| compound | symmetry | method | remark | magnetization M [μ_B/atom] |
|---|---|---|---|---|
| hexagonal YWN2 | P63/mmc, hexagonal | r²SCAN | the magnetic order is undecided | 0.15 |
| FeAlSi | I4mm | r²SCAN | the magnetic order is undecided | 0.00 |
| RhGe7Te16 | C2 | r2SCAN+rVV10 | - | 0.00 |
| orthorhombic BiMn2O5 | Pbam, orthorhombic | r²SCAN | - | 0.00 |